We ran LAK on tetragonal W₅Si₃ (remark: not checked against measurements) and found that its ρλ along the a axis at constant λ is 15.1 ×10⁻¹⁶ Ω m², its ρ₀λ product along c (constant mean free path approximation) is 17.5 ×10⁻¹⁶ Ω m² and its orientation-averaged ρ₀λ figure of merit in the constant-mean-free-path approximation is 15.8 ×10⁻¹⁶ Ω m².

We ran rev-vdW-DF2//r²SCAN+rVV10 on the reaction Ru(chd)(CO)3 → Ru(chd)(CO)2* + CO* (Ru(chd)(CO)3 = tricarbonyl(1,3-cyclohexadiene)ruthenium) at a full inhibitor layer of trimethoxy(propyl)silane (bound by Si(nPr)(OMe)3 → SiC6H15O3* + ½ H2; 1.9 per nm²), less one molecule per cell, on clean Ru(0001) (A = 1.57 nm² per cell) (remark: not checked against measurements) and found that its reaction energy with the products still adsorbed, referenced to the separated reactants is -3.83 eV.

We ran r²SCAN ΔSCF on r²SCAN+rVV10 geometries on a Cl atom (in Cl4Ta; bonded to Ta, and to Hf of the surface) of the adsorbed product of the step O-H* + TaCl5 → O-TaCl4* + HCl on monoclinic HfO₂(001) hydroxylated to 7.6 bridged OH groups/nm² (surface coverage 0.95 nm⁻²) (remark: its lab check passed, but had no case like this; the product may have lower forms) and found that its BE(Cl 2p3/2) relative to E_vac of the surface prior to adsorption (single-line experimental calibration) is 203.89 eV.

When tetragonal (P42/nmc) ZrO2 with Al on 6.25% of the cation sites, Ce on 3.12% of the cation sites and compensating vacancies on 1.56% of the O sites (stress-free, one quasi-random Zr29Al2CeO63 cell) is calculated with DFT-r2SCAN (remark: the same calculation in r2SCAN+rVV10 missed its lab check; the tetragonal cell is distorted, and is tetragonal only on average), the ⟨ε^S⟩, static relative permittivity is 37.8, the minimum principal value of the static relative permittivity tensor at fixed strain is 20.5, the intermediate principal value of the clamped static dielectric tensor is 44.8 and the largest principal static εr at constant strain is 47.9.

We ran a collision-limit estimate on r²SCAN-D4//PBE0-D3(BJ) on the gas-phase reaction GaMe2Br → GaMeBr + Me (remark: not checked against measurements) and found that its upper-limit estimate of log10(k∞ / s⁻¹) at T = 200 °C is -13.2, its upper-limit estimate of log10(k∞ / s⁻¹) at T = 300 °C is -7.7 and its upper-limit estimate of log10(k∞ / s⁻¹) at T = 400 °C is -3.8.

When BaTiO₃ (perovskite, 8 f.u. cell, 1 Ga in place of Ti, 1 F in place of O) (most stable configuration found, fully relaxed, monoclinic Cm, pseudocubic a ≤ b ≤ c) is calculated with DFT (LDA) (remark: the same calculation in PBEsol on the r2SCAN+rVV10 structure missed its lab check), the optical relative permittivity parallel to a is 6.11, the electronic dielectric constant ε∞ along b is 6.11 and the optical-frequency dielectric constant for E ∥ c is 5.58.

When O_As in zinc-blende BAs (charge state -1, 2 unpaired electrons, off-center O, free-carrier scattering neglected) is calculated with PBEsol (partly with r²SCAN force constants) + T-matrix and Boltzmann transport (remark: the same calculation in r2SCAN missed its lab check on dopants that give free carriers; leaves out scattering by the defect's spin or reorientation; from a small supercell, whose images affect the defect strongly), the critical defect concentration for a 10% drop in κL at room temperature is 4.3e+17 per cm³ and the critical defect concentration for a 50% drop in κL at room temperature is 4.3e+18 per cm³.

When interstitial oxygen at the (101) twin boundary in NiSi (MnP structure type) (solute at its minimum-energy site, area per solute 1.01 nm²) is calculated with DFT-r2SCAN, the closest O-Si separation at the solute atom is 1.74 Å, the closest O-Ni separation at the solute atom is 2.00 Å, the Bader charge of the O solute is -1.61 e and the V_Vor(O solute) is 11.6 Å3.

We ran ωB97M(2) with measured sublimation enthalpies and rev-vdW-DF2's formation energy of the solid on the reaction NiCp2(g) + 3 SiH2I2(g) → NiSi2(s) + SiI2(g) + 5 C2H2(g) + 2 H2(g) + 2 HI(g) + 2 I(g) (remark: the same calculation in ωB97M-V missed its lab check) and found that its ΔrH(298 K) is 14.41 eV.

We ran r²SCAN on r²SCAN+rVV10 geometries on one Ar atom in a-Si:H with C_H = 10 at.% (simulation cell: H₁₂Si₁₀₈) (bottleneck site of one cell, centred 1.8 Å from the nearest atom of the original gas-free glass, encircled by 11 Si ring atoms, nearest contact argon to hydrogen at 2.40 Å) (remark: not checked against measurements; a learned potential made the glass; bonds of the glass change) and found that its overall permeation barrier along the optimal minimum-energy path (MEP) through the glass, referenced to the isolated gas species is 4.42 eV and its activation energy for diffusion, from the most stable site to the top of the easiest path through the glass is 4.42 eV.

When the gas-phase EI fragmentation pathway InCl(OH) + e⁻ → In(OH) + Cl⁺ + 2e⁻ is calculated with ωB97M-V//ωB97X-D3(BJ) (remark: not checked against measurements), the thermochemical threshold at 0 K is 14.99 eV.

We ran DFT (LDA) on a 5-layer stack of BN in Ab Bc Ab Ba Cb stacking (site letters run upward through the stack, cations lowercase and anions uppercase) (remark: not checked against measurements; the LDA lacks long-range dispersion) and found that its interlayer binding energy per van der Waals gap is 10.22 meV/Å^2.

When the gas-phase reaction TaF5(NMe3) → TaF5 + NMe3 is calculated with PBE0-D3(BJ), the Ta-N bond distance to the departing ligand in the reactant complex is 2.376 Å, the overall Wiberg-Mayer bond order between the leaving ligand and the rest of the complex is 0.34, the relaxed force constant of the breaking bond is 106 N/m, the Σq_Bader over the atoms of the leaving ligand, reactant state is 0.15 e and the electronic dissociation energy to unrelaxed fragments is 191 kJ mol⁻¹.

We ran DFT-r2SCAN on a Ga atom (with a share of the trapped electrons; neighbours O at 1.93, 2.03, 2.03 and 2.07 Å; nearest metal Ga at 2.60 Å; 1.21 Å from the defect) at an O vacancy holding one H (charge -1; as H on metal; the missing O was bonded to 1 In, 1 Ga and 2 Zn; nearest metals Ga at 1.2 Å, Ga at 1.7 Å, Ga at 2.8 Å, Zn at 3.0 Å and In at 3.3 Å) in non-crystalline InGaZnO₄ formed by cooling at 3 kelvin per picosecond (remark: a learned potential made the glass; it may ionize in a larger cell; metals trap two of the electrons, and in HSE06 such forms are almost never as stable as charge +1) and found that its excess s-electron population in the atomic sphere over that of the same atom in the absence of the defect is 0.08.

When gaseous IrH (name: iridium monohydride) is calculated with ωB97X-D3(BJ), the Ir Hirshfeld charge is 0.06 e, the H Hirshfeld charge is -0.06 e, the Hirshfeld spin population ρ_spin(Ir) is 2.00 and the Hirshfeld spin population ρ_spin(H) is -0.01.

We ran rev-vdW-DF2//r²SCAN+rVV10 on the reaction C3H8(g) → CH(CH3)2* + H* (dissociative adsorption) at two neighbouring top atoms (bare Si and bare Si) on otherwise H-covered 4H-SiC(0001) (0.98 nm² cell) (remark: r2SCAN+rVV10 missed its lab check on barriers; a higher saddle may lie on the way; a spin crossing wasn't calculated) and found that its transition-state energy relative to the adsorbed state is 0.63 eV, its barrier for the reverse reaction is 2.75 eV and its overall activation energy, largest rise from any state to a later one is 0.63 eV.

When interstitial H in amorphous In-Ga oxide (In:Ga = 1:5) (180-atom sample no. 1, Fermi level at the conduction band minimum, against ½H2) is calculated with HISS (remark: a learned potential made the glass; the activation energy is too high, to judge by measurements), the combined formation (lowest) and long-range migration energy, E_f + Eb, in the +1 charge state is 1.32 eV.

We ran r²SCAN-D4//ωB97X-D3(BJ) on the gas-phase EI fragmentation pathway TaFCl₄ + e⁻ → TaCl₄ + F⁺ + 2e⁻ (remark: not checked against measurements) and found that its thermochemical threshold at 0 K is 23.03 eV.

When the scandium–tungsten neutral-atom pair in isolation (μ < 0 if W is δ−, lowest-energy electronic solution found) is calculated with scalar-relativistic r²SCAN, the dipole moment at R = 0.7 Å is -1.05 D, the dipole moment at R = 0.8 Å is -0.11 D, the dipole moment at R = 0.9 Å is -0.04 D, the dipole moment at R = 1 Å is 0.38 D, the dipole moment at R = 1.1 Å is 0.35 D and the dipole moment at R = 1.2 Å is -0.04 D.

We ran PBEsol with spin–orbit coupling + Landauer transport on the Σ21 (4-21)[11-2] symmetric tilt grain boundary in bcc W (remark: the same calculation in r2SCAN missed its lab check) and found that its Sharvin-corrected specific resistance is 1.65 fΩ m², its mean electron reflection probability is 56.5 % and its Landauer conductance per unit area is 0.3433 ×10¹⁵ S/m².

We ran r²SCAN+rVV10 on a loss peak (mostly the O-H stretch of hydrogen-bonded OH bonded to Si; the higher in wavenumber of 2 such) in the infrared difference spectrum (after less before, reacting groups only, field normal to the surface, 20 cm-1 line width) of the step Hf-O-H* + HfCl4 → Hf-O-HfCl3* + HCl (earlier: HfCl4 binds at O-H and loses Cl as HCl, then H2O replaces the grafted group's Cl with OH, releasing HCl (three times)) on hydroxylated α-cristobalite SiO₂(101) (single silanols, 4.9 OH/nm²) (in-plane cell area of 1.6 nm²) (remark: such values missed their lab check in r2SCAN+rVV10; the product may have lower forms) and found that its harmonic vibrational wavenumber ν̃ is 3359 cm-1.

When the electron-attachment-induced cleavage of vapor-phase ClO₃F into neutral ClO₃ and the atomic fluorine anion is calculated with r²SCAN-D4//ωB97X-D3(BJ) (remark: not checked against measurements), the thermochemical threshold at 0 K is -0.58 eV.

When thermal ALD of RuSi on Ru/Si-terminated CsCl-type RuSi(110) from Ru(chd)(CO)3, then SiH4 (doses: 10 Pa for 2 s then 100 Pa for 10 s, with 5 s purges, chd: 1,3-cyclohexadiene) is calculated with a mean-field microkinetic model on r²SCAN+rVV10//rev-vdW-DF2 (worse than guessing on published processes) (remark: this model missed its lab check; growth from the precursor alone may be false; the model has no sink for the precursor's carbon, so any that stays limits growth; no growth of RuSi, with solid SiC favoured; that may be false, as this functional puts deposition too far uphill; not yet steady), the net areal density of Ru atoms added per cycle at 100 °C is 0.0091 atoms/nm² and the net areal density of Si atoms added per cycle at 100 °C is 0.014 atoms/nm².

We ran RPBE//rev-vdW-DF2 on Mo(PF3)6 adsorbed on Si-terminated tetragonal MoSi2(112) (remark: the same calculation in rev-vdW-DF2 missed its lab check) and found that its adsorption energy, with more negative values meaning stronger binding is 0.34 eV and its energy of formation from Mo(s), HF(g), PH₃(g) and H₂(g) is -7.60 eV.